Calculated properties

Within r²SCAN+rVV10, GeSiAs₂ (space group P3m1) is found to have a shear elastic modulus of 25 GPa and an elastic modulus of 60 GPa.
Li2LuYFe2H12 (space group P-4m2) was studied in r2SCAN meta-GGA, where its crystal density equals 4.41 g/cm^3, its energy above the convex hull of competing phases equals 138 meV per atom and its cohesive energy per atom equals 3.11 eV/atom.
Within r²SCAN+U, LaGdCuO₄ (space group Pbcm) is found to have a crystal density of 7.59 g/cm^3 and an energy above the convex hull of competing phases of 10 meV per atom.
Within r²SCAN+rVV10, AgCuMgAlSe₄ (space group I4̄) (wavelength: 1064, thickness: 10) is found to have an a* value of -1, a colour coordinate b* of -7, a chroma of 7, a solar absorptance of a flat surface of 77 %, a luminous transmittance in daylight (10 nm film) of 88 % and a width of the hyperbolic energy window of 0.00 eV.
Within DFT (PBEsol), Ti₆Be₂BC₆ (space group R3̄m) is found to have a shear elastic modulus of 180 GPa and an elastic modulus of 434 GPa.
Within r2SCAN meta-GGA, Al₂Zr₅N₈ (space group P3̄m1) is found to have a mean atomic volume of 11.7 Å³ per atom.
Within r²SCANh, RuP₃ (space group Im3̄) is found to have a computed E_gap of 0.00 eV.
Mo₅As₄Se (space group P6̄m2) (spin-orbit: if heavy) was studied in phonons alone in r²SCAN, at 300 K, where its phonon contribution to the electrical resistivity at room temperature at the r2SCAN level, with any spin-orbit coupling (SOC) correction included equals 16.87 μΩ-cm and its electron MFP at room temperature (r²SCAN, incl. SOC correction if any) equals 8.9 nm.
Within r2SCAN meta-GGA, Na₂Ga₂SiP₄ (space group P4̄2₁m) is found to have a shear elastic modulus of 43 GPa and an elastic modulus of 105 GPa.
Within r2SCAN meta-GGA, the (111) surface of Na4ScAs (space group P4/nmm) is found to have a work function of 2.90 eV.
The (101) face of GdLu₃O₆ (space group Ibca) was studied in r2SCAN meta-GGA, where its γ_surf equals 1.38 J/m2.
Within HSE06 hybrid DFT, Cs3YBiSb (space group Pbcm) is found to have a computed E_gap of 1.08 eV.